| formula | space group | method | remark | K/μ | vl [km/s] | speed of sound (transverse waves) [km/s] | average elastic wave velocity vm [km/s] | θD [K] | minimum phonon thermal conductivity [W m-1 K-1] |
|---|---|---|---|---|---|---|---|---|---|
| Y2Cu2Ge3 | Cmcm | r2SCAN | metallic, and in good metals electrons carry most of the heat | 1.50 | 5.31 | 3.15 | 3.49 | 396 | 0.94 |
| Mg3PtN | Pm-3m | r2SCAN | metallic, and in good metals electrons carry most of the heat | 1.70 | 5.42 | 3.12 | 3.46 | 423 | 1.1 |